Calculated properties

Formula	Symmetry	System	Theory	Remark	Magnetic moment per atom [μ_B/atom]	expt.
Heusler ZrCo2Al	-	on the lattice of ZrCo2Ga	LDA	-	0.00	unstrained ZrCo2Al (L2_1, Fm-3m): saturation moment per atom 0.152 μB
Cs2NiF5	P4/mmm	-	WC	-	0.00	-
CoCu3In2	Cm	-	LDA	-	0.15	-
VAu5Ag2	I4/mmm	-	r2SCAN+rVV10	-	0.34	-
iron(III) antimonate (FeSbO4)	I41md	on the lattice of FeBiO4	PBEsol	-	0.51	-
RbReF6	R-3m	-	r2SCAN	-	0.25	-
Fe5PtPdNi	Amm2	+0.5% biaxial strain in the (001) plane	PBEsol	-	1.83	-
PtCo4Ni3	Pmm2	+2% biaxial strain in the (010) plane, other dimensions held	HISS	doubtful: the cells may be in different spin or electronic states, so their differences needn't come from the stated change	1.37	-